First-principles data

[MACE-MPA-0 (machine-learned potential)] cubic TiRhCo4 (F-43m, cubic): VRH shear modulus G = 82.53 GPa, VRH-averaged elastic modulus E = 218.4 GPa, elastic tensor component C11 = 305.4 GPa, elastic tensor component C12 = 156.5 GPa, elastic tensor component C44 = 88.41 GPa, Poisson's ratio (Voigt–Reuss–Hill average) = 0.323
[PET-OMAD-S+D3(BJ) (machine-learned potential)] tetragonal Al3P2As (I-4m2, tetragonal): VRH shear modulus G = 39.86 GPa, VRH-averaged elastic modulus E = 102.9 GPa, elastic tensor component C11 = 144.7 GPa, elastic tensor component C12 = 37.33 GPa, elastic tensor component C13 = 64.54 GPa, elastic tensor component C33 = 116.4 GPa
[GGA-PBEsol] Na2MgGeTe4 (I-42m): VRH shear modulus G = 8.59 GPa, VRH-averaged elastic modulus E = 23.01 GPa, elastic tensor component C11 = 29.41 GPa, elastic tensor component C12 = 23.67 GPa, elastic tensor component C13 = 12.69 GPa, elastic tensor component C33 = 61.04 GPa
[GGA-PBEsol] monoclinic ordered InP0.4As0.6 (C2, monoclinic): VRH shear modulus G = 28.41 GPa, VRH-averaged elastic modulus E = 73.54 GPa, Poisson's ratio (Voigt–Reuss–Hill average) = 0.294, Vickers hardness (empirical model) = 4.290 GPa, v_L (polycrystal) = 4.293 km s⁻¹, speed of sound (shear waves, polycrystal) = 2.318 km s⁻¹
[SevenNet-0 (machine-learned potential)] orthorhombic K2PdF3Br (Amm2, orthorhombic): VRH shear modulus G = 8.14 GPa, VRH-averaged elastic modulus E = 21.23 GPa, Poisson's ratio (Voigt–Reuss–Hill average) = 0.304, v_L (polycrystal) = 2.849 km s⁻¹, speed of sound (shear waves, polycrystal) = 1.513 km s⁻¹, Debye temperature Θ_D from the average sound velocity = 181.2 K
[SevenNet-l3i5 (machine-learned potential)] tetragonal Cd5OTe4 (I-4m2, tetragonal): VRH shear modulus G = 12.33 GPa, VRH-averaged elastic modulus E = 33.60 GPa, elastic tensor component C11 = 61.31 GPa, elastic tensor component C12 = 28.47 GPa, elastic tensor component C13 = 35.03 GPa, elastic tensor component C33 = 47.24 GPa
[rVV10] triclinic NiO2F2 (P-1, triclinic): VRH shear modulus G = 19.72 GPa, VRH-averaged elastic modulus E = 50.11 GPa, Poisson's ratio (Voigt–Reuss–Hill average) = 0.270
[PET-OMat-S (machine-learned potential)] trigonal ordered AlAs0.25P0.75 (P3m1, trigonal): VRH shear modulus G = 44.41 GPa, VRH-averaged elastic modulus E = 111.8 GPa, elastic tensor component C11 = 141.9 GPa, elastic tensor component C12 = 53.31 GPa, elastic tensor component C13 = 35.85 GPa, elastic tensor component C33 = 160.7 GPa
[PET-OMat-S (machine-learned potential)] monoclinic Os2O5 (C2/m, monoclinic): VRH shear modulus G = 47.42 GPa, VRH-averaged elastic modulus E = 124.3 GPa, Poisson's ratio (Voigt–Reuss–Hill average) = 0.311, v_L (polycrystal) = 4.600 km s⁻¹, speed of sound (shear waves, polycrystal) = 2.409 km s⁻¹, Debye temperature Θ_D from the average sound velocity = 338.1 K
[vdW-DF-C09] tetragonal LiLa2AuO2Se2 (P-4m2, tetragonal): VRH shear modulus G = 29.54 GPa, VRH-averaged elastic modulus E = 78.35 GPa, elastic tensor component C11 = 147.3 GPa, elastic tensor component C12 = 56.92 GPa, elastic tensor component C13 = 53.09 GPa
[GGA-PBEsol] In4Al2NSbAs4 (Pm): VRH shear modulus G = 27.22 GPa, VRH-averaged elastic modulus E = 71.35 GPa, maximum zone-centre vibrational frequency of the computational cell = 487.6 cm^-1, excess enthalpy over a mechanical mixture of Pm In4Al2NSb5 and Pm In4Al2NAs5 = 16.67 meV atom⁻¹, Poisson's ratio (Voigt–Reuss–Hill average) = 0.310, Vickers hardness (empirical model) = 4.111 GPa
[r²SCAN] cubic gallium orthotantalate (F-43m, cubic): VRH shear modulus G = 19.11 GPa, VRH-averaged elastic modulus E = 53.85 GPa, Poisson's ratio (Voigt–Reuss–Hill average) = 0.409, v_L (polycrystal) = 5.961 km s⁻¹, speed of sound (shear waves, polycrystal) = 2.340 km s⁻¹